DFT results

(01-15)-oriented rhombohedral BaMgNi3O8 surface [No. 166], spin-restricted | r2SCAN+U (remark: may be polar) | surface energy: 1.23 J/m²
(1 0 1)-oriented tetragonal KLiAgSbSe4 surface [No. 82] | r2SCAN+rVV10 | surface energy: 0.35 J/m²
(0 1 0)-oriented monoclinic YBi2ScO8 surface [No. 13] | r2SCAN+rVV10 (remark: about 1.6 eV less on a face of like energy) | semilocal electron affinity: 6.71 eV | semilocal ionisation energy: 8.06 eV
Ni4Zn2AlGe [Pmmm], (010) surface, no spin | r2SCAN | surface energy: 1.50 J/m²